Calculated properties

cubic CaSiO3 perovskite (Pm-3m), (310) surface by r²SCAN => surface energy γ 1.32 J/m²
MgCdSi2P4 (I-4) by HSE => formation energy from the elements -0.39 eV/atom
ordered W₀.₂₅Mo₀.₇₅Se₂ (P6̄m2, no. 187) by r²SCAN+rVV10 => volume 20.6 Å3/atom
Cu₂PbO₂ (C2/c, no. 15) by HSE => formation energy from the elements -0.72 eV/atom
Ag₂CaTe₂ (P3̄m1, no. 164), elements: metals by r²SCAN+rVV10 (remark: another defect is cheaper) => energy cost of the most favourable interchange of two atoms of different species 1.14 eV
SiO₂ (silica) (Cm, no. 8) by G0W0@r²SCAN => offset of the lowest direct bandgap above the fundamental bandgap in one-shot GW before excitonic corrections 0.00 eV
(101̄1)-oriented rhombohedral AlPd surface by r²SCAN+rVV10 => surface energy γ 1.91 J/m²
Cu₇La₈AsO₂₄ (Pm3̄m, no. 221) by r²SCAN+U => formation energy from the elements -2.34 eV/atom
Pd₆MnNb (P4/mmm, no. 123) by r²SCAN => surface energy γ of the lowest-energy face in its most stable termination 1.55 J/m², work function Φ for the most stable facet and termination 4.37 eV
Nb₃Ca₁₃Si₈O₃₆ (P1, no. 1) by r²SCAN => volume 13.0 Å3/atom
L12 MnNi3 (Pm-3m), (111) surface by r²SCAN => H₂O adsorption energy ΔE_ads in the molecular state from r2SCAN -0.48 eV
Ho2Sn2O7 (Fd-3m) by r²SCAN (on a learned potential's structures, which DFT didn't relax again where its forces were small, with any size correction from that potential's own relaxations) => migration energy Em of H_i along the easiest route 0.554 eV
D024 TiPd3 (P63/mmc), (10-11) surface by r²SCAN => surface energy γ 1.98 J/m²
PdBi₇Sb₂₄S₄₈ (P1, no. 1) by HSE => calculated VBM–CBM gap 1.16 eV
SnZr₃O₈ (P1̄, no. 2) by r²SCAN => electronic part of the relative permittivity (εel) 4.71, wavenumber of the lowest optical phonon at the Γ point 98 cm-1, wavenumber of the highest vibrational mode at the Brillouin zone center with TO–LO splitting 792 cm-1
Ti5In2Sb (I4/mcm) by r²SCAN => largest atomic magnetic moment 0.86 Bohr magnetons, saturation magnetic polarisation Js 0.00 T, magnitude of the spin polarization at the Fermi level 0.00 %
(210)-oriented ordered ZnTe₀.₂₅Se₀.₇₅ surface (P4̄3m, no. 215) by r²SCAN+rVV10 => surface energy γ 0.78 J/m²
(210)-oriented TlPd₂ surface (Pnma, no. 62) by r²SCAN => r²SCAN adsorption energy of H -0.57 eV, r²SCAN adsorption energy of S -1.178 eV, r²SCAN adsorption energy difference ΔE_H* − ΔE_S* 0.61 eV
Bi3SbTe6 (R3m) by r²SCAN+D4 => modulus of rigidity 17 GPa, Young's modulus of elasticity 43 GPa
GaFe₁₄Ge (P4/mmm, no. 123) by r²SCAN => ρ 7.89 g cm⁻³, decomposition energy ΔEd (compound minus competing phases) 64 meV/atom, cohesive energy 4.50 eV/atom, density of states at the Fermi level 0.51 per eV per atom
HfRu₂Si (Fm3̄m, no. 225) by r²SCAN => formation energy from the elements -0.84 eV/atom
LiLaO2 (P21/c) by DD-RSH-CAM with spin-orbit coupling => calculated difference between the lowest direct and fundamental band gaps (E_dir − Eg) in DD-RSH-CAM 0.28 eV
Hf₂CS MAX phase by r²SCAN => magnetization M 0.00 μ_B/atom
(110)-oriented Ru₂TaHf surface (Fm3̄m, no. 225) by r²SCAN => surface energy γ 2.08 J/m²
Ca3Fe4V6O24 (P-1) by HSE => calculated minimum vertical gap between the valence and conduction bands 3.78 eV
(110)-oriented WNiSrBaO₆ surface (F4̄3m, no. 216) by r²SCAN+U => surface energy γ 1.09 J/m²
In2(CN2)3 (R-3c) by the study of doping limits (r²SCAN, against HSE06's band edges) => n-type dopability limit below the conduction-band minimum (CBM) -0.36 eV, p-type doping limit above the VBM 1.38 eV, higher of the two doping limits, each measured into the gap from its band edge 1.38 eV
MoTiGe (Pnma, no. 62) by r²SCAN => ρ 7.60 g cm⁻³, decomposition energy ΔEd (compound minus competing phases) -5 meV/atom, cohesive energy 5.24 eV/atom, density of states at the Fermi level 0.45 per eV per atom
tau-manganese aluminum (P4/mmm, no. 123) by r²SCAN => magnetization M 0.00 μ_B/atom
MnMgBi₂O₆ (R3, no. 146) by r²SCAN => modulus of rigidity 61 GPa, Young's modulus of elasticity 155 GPa
NiSc7Cr8Te8O48 (P-1) by r²SCAN+U => compression modulus 175 GPa
(111̄)-oriented monoclinic Al₁₃Co₄ surface (C2/m, no. 12), spin-restricted by r²SCAN => work function 4.19 eV